First-principles data

At the r2SCAN level, Ni12PtGa3 (#123) shows a spontaneous magnetization of 0.37 T and a spin polarization P at the Fermi energy of -61 %.